{"compound": "a-HfO2 with OH coverage of 6.7 nm⁻²", "system": "Hf atom (bonded to 4 Br, and to 2 O of the surface) of intact adsorbed HfBr4, surface concentration Γ = 0.84 nm⁻²", "method": "HSE06 ΔSCF on r2SCAN+rVV10 geometries", "remark": "not checked against measurements; one small patch, and a learned potential made the glass; less sure for a transition metal in a compound", "ΔE_B(Hf 4f7/2) relative to Hf bound to 4 Br in HfBr4(g) [eV]": -2.22}
{"compound": "OH-terminated α-cristobalite SiO2(101) bearing 4.9 single Si–OH groups per square nanometer", "system": "Hf atom (in Br2HHfS; bonded to S and 2 Br, and to 2 O of the surface) of the adsorbed product of the step O-HfBr3* + H2S → O-HfBr2(SH)* + HBr (earlier: HfBr4 binds at O-H and loses Br as HBr), surface concentration Γ = 0.61 nm⁻²", "method": "HSE06 ΔSCF on r2SCAN+rVV10 geometries", "remark": "not checked against measurements; the product may have lower forms; less sure for a transition metal in a compound", "ΔE_B(Hf 4f7/2) relative to Hf bound to 4 Br in HfBr4(g) [eV]": -0.99}